DFT results

formula, space group, theory, electronic DOS in a window of about ±0.2 eV centered on the Fermi energy [states/eV per atom]
GaFe4Ti3, P4/mmm, BLYP, 0.443